DFT results

an N vacancy decorated with 2 H atoms in the interfacial region of Si3N4 on the polar faces of GaN (depth 6.0 Å in the GaN, N-polar (000-1) face against Si3N4, interface 2) was studied in r2SCAN meta-GGA (remark: one site in one model; not checked against measurements), where its binding energy (positive if bound) relative to 2 separate atoms of interstitial H 4.9 Å into the GaN (Fermi level at the CBM of GaN) equals 2.78 eV.